{"compound": "the reaction P2* → 2 P* on Ru(10-15)", "method": "rev-vdW-DF2", "remark": "the saddle has no imaginary mode on a rigid slab", "breaking P–P bond length in the transition state [Å]": 2.38, "Bader charge on the adsorbate in the transition state (net) [e]": -0.30, "zero-point energy correction to the forward activation energy [eV]": -0.01}
{"compound": "reaction P2* → 2 P* on Al-terminated θ-CuAl2(001)", "method": "rev-vdW-DF2", "breaking P–P bond length in the transition state [Å]": 2.39, "magnitude of the TS imaginary frequency with the slab atoms held fixed [cm-1]": 61, "Bader charge on the adsorbate in the transition state (net) [e]": -2.35, "zero-point energy correction to the forward activation energy [eV]": -0.02}